1. monoclinic Ti3Se4 (No. 12): vdW-DF-cx (remark: doubtful: it includes the strain energy of another functional's geometry) energy of formation -1.2 eV per atom
2. trigonal WMo3N4 (No. 164): RPBE (remark: doubtful: it includes the strain energy of another functional's geometry) energy of formation -0.1 eV per atom
3. rhombohedral Li2HfWO6 (No. 146): DFT (PBEsol) (remark: doubtful: it includes the strain energy of another functional's geometry) energy of formation -2.7 eV per atom
4. monoclinic YScTa2O8 (No. 5): MACE-MPA-0 (machine-learned potential) energy of formation -3.4 eV per atom